r2SCAN+rVV10 gives polar orthorhombic (Pca21) ZrO2 with Ge on 3.12% of the cation sites and Sn on 3.12% of the cation sites (stress-free, one quasi-random Zr30GeSnO64 cell, uniform polarization reversal through the tetragonal structure) an average anion displacement during polarization switching, measured against the cations of 0.519 angstrom and an effective charge of an anion over its travel of -1.95 e. PBEsol ΔSCF on r2SCAN geometries gives a nearest-neighbor F$_{\mathrm{i}}$–La$_{\mathrm{Zr}}$ pair in monoclinic zirconium dioxide (charge -2, atom: O with 3 Zr at 2.01 to 2.89 Å, 1 La at 2.37 Å, 1 F at 2.40 Å and 1 O at 2.41 Å, 2.4 Å from the defect) (remark: such values missed their lab check) an O 1s BE shift referenced to the same crystallographic site in the pristine host of -0.91 eV and an O 1s core-level binding energy shift relative to the average over O sites in the perfect crystal of -1.13 eV. r2SCAN with HSE06 band edges gives Al$_{\mathrm{Zn}}$ in ordered Mg$_{0.25}$Zn$_{0.75}$Se (#215) (ordered alloy, chemical potentials referenced to the elemental phases) (remark: not checked against measurements) a defect formation energy at mid-gap of -0.48 eV and a thermodynamically stable charge state at E$_{F}$ = E$_{VBM}$ + E$_{g}$/2 of 1 e. PBEsol on HSE06 geometries predicts that a nearest-neighbor Zr$_{\mathrm{Si}}$–C$_{\mathrm{O}}$ pair in quartz (silicon dioxide) (#154) (charge +1, spin 1/2, about C1 symmetry, nucleus: Si with 4 O at 1.59 to 1.65 Å, 2.73 Å from the atom with the most spin) (remark: a lower, rearranged state exists) has a spin density integrated over the atom's Voronoi cell of 0.008 electrons. harmonic transition-state theory on optB88-vdW//rev-vdW-DF2 gives the reaction CH$_{3}$C(C)NCCHN* → CH$_{3}$C(C)NC* + HCN* on the Al/Co termination of CoAl(110) precovered by AlCl at 3.3 per nm² (0.91 nm² of surface per periodic cell) (remark: the same calculation in rev-vdW-DF2 missed its lab check on clean surfaces' barriers; the barrier may be too high, as the path starts above the reactants' lowest state) a log₁₀ of the forward rate constant k$_{f}$ (s⁻¹) at 200 °C of 0.2, a log₁₀ of the forward rate constant k$_{f}$ (s⁻¹) at 300 °C of 2.6, a log₁₀ of the forward rate constant k$_{f}$ (s⁻¹) at 400 °C of 4.3 and a common logarithm of the rate constant of the back reaction in s⁻¹ per site, at 300 °C and unit coverages of -5.2. r2SCAN + Landauer transport gives Ru substituting for Ni at the Σ9 (221)[1-10] symmetric tilt grain boundary in CsCl-type NiAl (1.35 solute atoms per nm²) (remark: this method missed its lab check on pure metals' clean boundaries; a lower structure may exist; the solute hardly binds there; the solute's site lies off the boundary plane; may not be converged) a solute-induced increase in specific grain boundary resistance of -0.020 fΩ m², an area-normalized resistance of 1.10 fΩ m², an average reflection probability R of 53.7 % and a Landauer conductance per unit area of 0.4905 ×10¹⁵ S/m². binary-encounter-Bethe (BEB) theory on G0W0 levels//ωB97X-D3(BJ) gives gaseous MoOFCl (name: chlorofluorooxomolybdenum) (remark: not checked against measurements) a total ionization cross section at an incident electron energy of 10 eV of 0.0112 Å², a total ionization cross section at an incident electron energy of 12 eV of 0.203 Å², a total ionization cross section at an incident electron energy of 15 eV of 1.12 Å², a total ionization cross section at an incident electron energy of 20 eV of 3.41 Å², a total ionization cross section at an incident electron energy of 30 eV of 6.62 Å² and a total ionization cross section at an incident electron energy of 50 eV of 9.45 Å². binary-encounter-Bethe (BEB) theory on G0W0 levels//ωB97X-D3(BJ) predicts that gaseous B(O)Me (name: methyloxoboron) (remark: not checked against measurements) has a total ionization cross section at an incident electron energy of 15 eV of 0.270 Å², a total ionization cross section at an incident electron energy of 20 eV of 1.56 Å², a total ionization cross section at an incident electron energy of 30 eV of 3.60 Å², a total ionization cross section at an incident electron energy of 50 eV of 5.46 Å², a total ionization cross section at an incident electron energy of 70 eV of 5.98 Å² and a total ionization cross section at an incident electron energy of 100 eV of 5.98 Å². r²SCAN gives a Ga atom (bonded to 4 O; to 5 O without the defect; 2.23 Å from the defect) at an O vacancy holding one H (charge -1; as H on metal; the missing O was bonded to 1 In and 3 Ga; nearest metals Ga at 1.7 Å, Ga at 1.9 Å, Ga at 2.2 Å, In at 2.5 Å and Ga at 3.4 Å) in a-InGaO (In:Ga = 1:2) (remark: not checked against measurements; a learned potential made the glass; it may ionize in a larger cell; metals trap two of the electrons, and in HSE06 such forms are almost never as stable as charge +1; without the cell's charged background, about 0.2 eV higher per unit of positive charge; with the core hole its sign may differ) a Ga 1s binding energy shift without final-state effects, relative to the Ga average in the defect-free film of 0.19 eV and a Ga 1s binding energy shift without final-state effects, relative to the same atom in the absence of the defect of 0.24 eV. r2SCAN-D4/SMD//B3LYP-D4 gives the aqueous cleavage of the Al-O bond of Al(OH)2(H2O)-OSi(OH)3 (a cluster model of a silicate of Al) by acetic acid (3 further explicit waters, etchant at 1 mol/L, an alternative to the lowest path found, a path on which the metal first binds the new group) (remark: this method missed its lab check; the metal has fewer neighbors than in many solids, so may react far more easily than its film; the metal may hold too few waters; ωB97M-V's barriers on metals are below measured ones; forms with a further bridge, which can be much lower, were left out) a Gibbs free energy of activation ΔG‡ at 25 °C for the greatest climb from the reactants or any previously reached minimum of 47.7 kJ/mol. a mean-field microkinetic model on RPBE//rev-vdW-DF2 (worse than guessing on published processes) predicts that thermal ALD of NiSi on Ni/Si-terminated NiSi(010) (axes b < a < c) from Ni(iPr-amd)2, then SiH2Cl2 (doses: 10 Pa for 2 s then 100 Pa for 10 s, with 5 s purges, iPr-amd: N,N'-diisopropylacetamidinate) (remark: this model missed its lab check; may include a sideways shift of the top layer, which this method favours; growth from the precursor alone may be false; the precursor already loosens a ligand as it lands; the model has no sink for the precursor's carbon, so any that stays limits growth; some by-products' volatility is assumed; saturation is unsure, as dense layers rebuild the surface; no growth of NiSi; that may be false, as this functional puts deposition too far uphill; not yet steady) has a net per-cycle Ni growth at 300 °C of 0.00 atoms/nm² and a net per-cycle Si growth at 300 °C of 0.0091 atoms/nm². LAK on r2SCAN geometries gives an O atom (bonded to 1 In and 2 Ga; 2.77 Å from the defect) at interstitial H (charge -1; as a hydroxyl; nearest metals Ga at 2.5 Å, In at 2.6 Å, In at 2.7 Å, Ga at 2.8 Å and In at 3.5 Å) in amorphous In-Ga oxide (In:Ga = 2:1) (remark: such values missed their lab check; a learned potential made the glass; it may ionize in a larger cell; metals trap two of the electrons, and in HSE06 such forms are almost never as stable as charge +1; the sign means little, as η is near 1) a NQCC C_Q for ¹⁷O of -3.20 MHz. r2SCAN+rVV10//rev-vdW-DF2 predicts that CH$_{3}$OH(ads) on Rh(211) precovered with cyclopentadienyl (Cp) groups at 1.7 per nm² (1.78 nm² of surface per periodic cell) (remark: the same calculation in rev-vdW-DF2 missed its lab check on clean surfaces; the search may have missed a lower arrangement of the layer; the slab's lower magnetic state isn't used; the clean surface's cell may differ in width) has a change in adsorption energy relative to the clean surface (positive = weaker binding) of 0.12 eV. a mean-field microkinetic model on RPBE//rev-vdW-DF2 (worse than guessing on published processes) gives thermal ALD of Mo on Mo(321) from MoO2(acac)2, then O2 (doses: 10 Pa for 2 s then 100 Pa for 10 s, with 5 s purges, acac: acetylacetonate) (remark: this model missed its lab check; every site acts as a step edge in the model; the precursor already loosens a ligand as it lands; the model has no sink for the precursor's carbon, so any that stays limits growth; saturation is unsure, as dense layers rebuild the surface; no growth of Mo, with solid C favoured; that may be false, as this functional puts deposition too far uphill) a net per-cycle Mo growth at 200 °C of 0.00 atoms/nm². rev-vdW-DF2 predicts that monolayer PtS2 on a polar monolayer of α-In2Se3-type Ga2S3 (1×1 on 1×1 cells, the polar layer strained to fit, the polar layer's dipole towards PtS2, which lies on its fourfold side) (remark: not checked against measurements; this method probably binds layers somewhat too strongly) has an interlayer binding energy E$_{b}$ of 17.90 meV/Å². HISS predicts that a nearest-neighbor C$_{\mathrm{Si}}$–C$_{\mathrm{Si}}$ pair in diamond cubic silicon (net spin moment: 1 μB for charge -1, 0 μB for charge -2) (remark: the pair isn't bound at some charges; such values missed their lab check) has an emission FWHM at 0 K for hole capture in charge state -2 of 0.19 eV. r2SCAN-D4//ωB97X-D3(BJ) predicts that the gas-phase dissociative ionization e⁻ + MnCp(CO)(NH3) → MnCp(CO)⁺ + NH3 + 2 e⁻ (remark: not checked against measurements; a ground state's spin is unsure) has a thermodynamic threshold energy at 0 K of 7.24 eV. r2SCAN with semicore states gives an In atom (bonded to 6 O at 2.11 to 2.29 Å) in In-Ga-Zn oxide (amorphous, 4:1:1 metal atomic ratio) (quenched, defect-free, sample ID 6) (remark: such values missed their lab check, which had only other elements; a learned potential made the glass) a ¹¹⁵In quadrupolar coupling constant C_Q of 128 MHz. optB86b-vdW on r2SCAN geometries predicts that Al solute in ZrSi$_{2}$ (zirconium disilicide) (#63) (element-rich limits at μ$_{i}$ = μ$_{i}$(pure element) or where a vacancy formation energy reaches zero, other compounds neglected) (remark: the same calculation in r2SCAN missed its lab check) has an equilibrium E$_{a}$ for Si-vacancy-assisted diffusion from the ground-state site, Zr-rich of 1.22 eV and an equilibrium activation energy for diffusion by the Si vacancy mechanism, relative to its most stable site (Si-rich limit) of 2.22 eV. r2SCAN+rVV10 gives an orthorhombic (Pca2_1) Hf$_{0.5}$Zr$_{0.5}$O$_{2}$(001) ferroelectric capacitor with Ti-terminated TiN(111) electrodes at zero bias (8 cation planes thick, ordered alloy, rock-salt TiN strained to fit the film, abrupt single-domain model, polarization counted from cubic fluorite, with Al in place of the metal of the electrode's first plane at its top interface, polarized toward the top interface, at the interface that the polarization points toward) (remark: not checked against measurements; the film became distorted at an interface; the film reconstructed here) a film–electrode spacing, measured from the outermost cations to the first electrode plane of 2.66 angstrom, an electrode rumpling (first atomic layer) of 0.36 angstrom, a Bader charge per unit area of the electrode half nearer the interface of 5.47 e/nm², a mean O Bader charge (outermost O sites of the film) of -1.51 e and a height of the film's outermost O atom relative to its last cation plane of 1.71 angstrom. r2SCAN with a full core hole predicts that an O atom (neighbours Ga at 1.94 Å (which has 4 O), Ga at 1.96 Å (4 O), Ga at 1.99 Å (4 O)) in a-GaZnO (Ga:Zn = 2:1) (defect-free quenched configuration #3, spectral broadening 1 eV, measured ZnO peak used as the energy calibration standard) (remark: such values missed their lab check; a learned potential made the glass) has a leading-edge position of the O K-edge XAS at σ$_{abs}$ = 0.25 Mb of 533.02 eV, a centre of gravity of the oxygen K-edge X-ray absorption spectrum over 528–548 eV of 538.31 eV, a position of the 1st of 2 absorption peaks at the O K edge of 534.5 eV and a photon energy of O K-edge absorption peak 2 of 2 of 538.4 eV. r²SCAN gives a Zn atom (bonded to 4 O; 2.86 Å from the defect) at interstitial H (charge +1; as a hydroxyl; nearest metals Ga at 2.2 Å, Ga at 2.4 Å, Zn at 2.5 Å, Zn at 2.7 Å and Zn at 2.9 Å) in amorphous Ga-Zn oxide (Ga:Zn = 1:2) (remark: not checked against measurements; a learned potential made the glass; without the cell's charged background, about 0.2 eV higher per unit of positive charge; with the core hole its sign may differ) a Zn 1s binding energy shift without final-state effects, relative to the Zn average in the defect-free film of -0.08 eV and a Zn 1s binding energy shift without final-state effects, relative to the same atom in the absence of the defect of 0.25 eV. LC-ωPBE-D3(BJ)/SMD//B3LYP-D4 predicts that the aqueous reaction S(O)2(OH)(OOH) + H14Si9 (SMILES [SiH2]1[SiH]2[SiH2][SiH]3[SiH2][SiH]1[SiH2][SiH]3[SiH2]2) → H2SO4 + H14OSi9 (SMILES O[Si]12[SiH2][SiH]3[SiH2][SiH]([SiH2][SiH]1[SiH2]3)[SiH2]2) (undissociated molecules at 1 mol/L in pure water, no explicit solvent) (remark: checked against only a few measurements) has a Gibbs free energy of reaction at 25 °C of -420.8 kJ/mol. r2SCAN+rVV10 predicts that a free-standing (-111) slab of monoclinic (P21/c) ZrO$_{2}$ with 6 cation layers (bare, doped with 1 Al for Zr and 1 F for O per 44 Å² cell, dopants in the middle layers) (remark: not checked against measurements) has an ECN_av(Al) of 5.9, an average bond length around aluminum of 1.942 angstrom, an average q$_{Bader}$(Al) of 2.53 e, an average number of cation neighbors of F of 3, an average bond length around fluorine of 2.150 angstrom and an average q$_{Bader}$(F) of -0.85 e. HSE06 gives a nearest-neighbor Ge$_{\mathrm{La}}$–Al$_{\mathrm{La}}$ pair in hexagonal lanthana (#164) (lowest formation energy configuration for each q) (remark: depends on the cell's size; not checked against measurements) a gradient of formation energy against tensile biaxial strain, (001) plane, charge -3, p-type limit (E$_{F}$ at VBM) of -137 meV/%, a strain sensitivity of the defect formation energy under [100] uniaxial tensile stress, signed minimum over orientations (q = -3, Fermi level at VBM) of -93 meV/% and an upper limit over orientations of the formation energy vs. tensile strain slope, uniaxial stress along [100], charge -3, Fermi energy at the valence band edge of 15 meV/%. binary-encounter-Bethe (BEB) theory on G0W0 levels//ωB97X-D3(BJ) predicts that gaseous Sn(SiMe3)Cl3 (name: trichloro(trimethylsilyl)tin) (remark: not checked against measurements) has a total ionization cross section at an incident electron energy of 12 eV of 0.541 Å², a total ionization cross section at an incident electron energy of 15 eV of 3.84 Å², a total ionization cross section at an incident electron energy of 20 eV of 10.6 Å², a total ionization cross section at an incident electron energy of 30 eV of 19.4 Å², a total ionization cross section at an incident electron energy of 50 eV of 25.9 Å² and a total ionization cross section at an incident electron energy of 70 eV of 26.8 Å². rev-vdW-DF2 gives an ordered monolayer of the carboxylic acid C19H38O2 (R-COOH → RCOO* + H*, R = octadecyl, H* on a surface anion) on bare (110) surface of RuO$_{2}$ (5.1 molecules per square nanometre, with 2 in the computational cell) (remark: not checked against measurements; r2SCAN+rVV10's magnetism here may be an artefact; not every molecule is bonded to the surface; protons moved, so the layer isn't quite the equation's product; without spin, though the layer may be magnetic) an average reaction energy per adsorbate (uncoated surface and gas as reference, negative = favourable) of -3.12 eV and a ΔE$_{rxn}$ per unit area (vs uncoated surface + gas, negative if exothermic) of -15.9 eV/nm². RPBE//r2SCAN+rVV10 gives the etch step *OH + *OH → *O + H2O(g) (H2O forming from OH and a neighbouring OH; once the site has reacted with 2 HCl) on clean rutile-type SnO$_{2}$(110) (computational cell spanning 1.29 nm² in the surface plane) (remark: not checked against measurements; sensitive to the slab's thickness; the initial surface may have a lower form) a reaction energy for infinitely separated products of 2.52 eV and an E(adsorbed products) − E(reactants), before desorption of 1.37 eV. rev-vdW-DF2 with HSE06 band edges predicts that Ir$_{\mathrm{Y}}$ in rhombohedral yttrium oxyfluoride (chemical potentials referenced to the elemental phases) (remark: not checked against measurements) has a defect formation energy at mid-gap of 10.73 eV and a thermodynamically stable charge state at E$_{F}$ = E$_{VBM}$ + E$_{g}$/2 of -1 e. PBEsol ΔSCF on r2SCAN+rVV10 geometries gives a Hf atom (in Cl2HHfO; bonded to O and 2 Cl, and to 3 O of the surface) of the adsorbed product of the step O-HfCl3* + H2O → O-HfCl2(OH)* + HCl (earlier: HfCl4 binds at O-H and loses Cl as HCl) on hydroxylated monoclinic HfO2(001), with 7.6 bridging OH per nm² (coverage 0.95 per nm²) (remark: its lab check passed, but had no case like this; its calibration, in a metal, may not carry over; the product may have lower forms; less sure for a transition metal in a compound) an E$_{B}$(Hf 4f7/2) (adsorbate-free surface E$_{vac}$ = 0, calibrated to one experimental line) of 21.46 eV. r²SCAN gives Ga at the Mo(110)/β-Si$_{3}$N$_{4}$(0001) coincidence interface (substituting on the most compressed Mo site, one solute atom per 1.05 nm², matched at 15:2 surface cells, rotated by 19.5°, Si$_{3}$N$_{4}$ strained by 3.6% and 1.5%) (remark: not checked against measurements; an idealized interface, with no sites tried inside the Si3N4) a segregation energy relative to a substitutional site in bulk Mo (negative = favorable segregation) of 0.67 eV. r²SCAN gives polar orthorhombic HfO$_{2}$ (space group 29) with cation-site Sc at 12.5% and compensating O vacancies on 3.12% of the O sublattice ((111) film with ε$_{xx}$ = ε$_{yy}$ = +2% in the film plane, one Hf$_{28}$Sc$_{4}$O$_{62}$ SQS supercell, homogeneous reversal via space group Pbcm, O atoms traversing the cation planes) (remark: not checked against measurements) a ferroelectric switching barrier of 164.8 meV per formula unit, a total energy change on polarization reversal with the dopant configuration frozen of 0.8 meV per formula unit and a P$_{sp}$ (half the switching charge along c) of 68.4 μC cm⁻².